DFT results

Task: estimate the rev-vdW-DF2 result for vanadium rhenium niobium sulfide (VReNbS6) (Cm, No. 8).
Answer: mean distance from the Re site to its 6 nearest neighbours 2.394 Å

Q: What does r²SCAN+D3(BJ) give for tantalum rhenium selenide (Ta4ReSe10) (Cm, No. 8)?
A: The mean distance from the Re site to its 6 nearest neighbours is 2.528 Å.

Task: estimate the r²SCAN+rVV10 result for WRe3Te2S2Se4 (Pm, No. 6).
Answer: mean distance from the Re site to its 6 nearest neighbours 2.519 Å

Task: estimate the r²SCAN+D3(BJ) result for ReTiSe2Te2 (C2/m, No. 12).
Answer: mean distance from the Re site to its 6 nearest neighbours 2.605 Å